1. SiMe3(NHSiMe3) adsorbed on bare Si(100), with buckled dimers (p(2×2)), coverage 0.85 per nm², reacted: split into SiC3H9 (on Si) and SiC3H10N (on Si), 1 Si-N bond opened: ωB97M-V//r2SCAN+rVV10 (remark: the same calculation in r2SCAN+rVV10 missed its lab check; other products may be lower) reactive adsorption energy relative to the gas-phase molecule (negative = exothermic) -2.73 eV
2. SiCl4 adsorbed on amorphous HfO2 with 6.7 F per nm², coverage 0.84 per nm², reacted: split into SiCl3 (on O) and Cl (on Hf), 1 Si-Cl bond opened: ωB97M-V//r2SCAN+rVV10 (remark: not checked against measurements; one small patch, and a learned potential made the glass; the surface is metastable, as it has a lower form; other products may be lower) reactive adsorption energy relative to the gas-phase molecule (negative = exothermic) -1.49 eV
3. trifluoroacetylacetone (enol) adsorbed on hydroxylated monoclinic ZrO2(-111), with 4.5 bridging OH per nm², coverage 0.75 per nm², reacted: split into C5H4O2F3 (on Zr) and H (on O), 1 O-H bond opened: ωB97M-V//r2SCAN+rVV10 (remark: not checked against measurements; other products may be lower) reactive adsorption energy relative to the gas-phase molecule (negative = exothermic) -2.01 eV
4. HBr adsorbed on the clean GaAs(110) surface, coverage 0.74 per nm², reacted: split into Br (on Ga) and H (on As), 1 Br-H bond opened: ωB97M-V//r2SCAN+rVV10 (remark: the same calculation in r2SCAN+rVV10 missed its lab check; other products may be lower) reactive adsorption energy relative to the gas-phase molecule (negative = exothermic) -1.23 eV
5. F₂ adsorbed on the (0001) face of β-Si₃N₄ carrying 6.0 × 10¹⁴ cm⁻² OH and 6.0 × 10¹⁴ cm⁻² NH, coverage 0.67 per nm², reacted: split into HF (with H from the surface, unbound) and F (on N), 1 F-F bond opened: RPBE-D3//r2SCAN+rVV10 (remark: not checked against measurements; the surface is metastable, as it has a lower form; other products may be lower) reactive adsorption energy relative to the gas-phase molecule (negative = exothermic) -2.12 eV
6. SiH₄ adsorption complex on clean Pt(111), coverage 0.94 per nm², reacted: split into SiH (on Pt) and 3 × H (on Pt), 3 Si-H bonds opened: rev-vdW-DF2 (remark: the same calculation in r2SCAN+rVV10 missed its lab check) reactive adsorption energy relative to the gas-phase molecule (negative = exothermic) -3.33 eV
7. SiHMe3 adsorbed on fluorinated β-Ga2O3(010), with 2.9 terminal F and 8.7 bridging F per nm², coverage 0.73 per nm², reacted: split into SiC3H9 (on F) and H (on Ga), 1 Si-H bond opened: rev-vdW-DF2//r2SCAN+rVV10 (remark: not checked against measurements; the surface is metastable, as it has a lower form; other products may be lower) reactive adsorption energy relative to the gas-phase molecule (negative = exothermic) -1.81 eV
8. CO adsorbed on dried amorphous SiO2, with strained, exposed Si and 1.4 free OH per nm², coverage 0.69 per nm², reacted: its C on 1 O and 1 Si, inserted into a surface bond, and in the surface 1 Si-O bond opened: ωB97M-V//r2SCAN+rVV10 (remark: the same calculation in r2SCAN+rVV10 missed its lab check; one small patch, and a learned potential made the glass; the surface is metastable, as it has a lower form; other products may be lower) reactive adsorption energy relative to the gas-phase molecule (negative = exothermic) -0.30 eV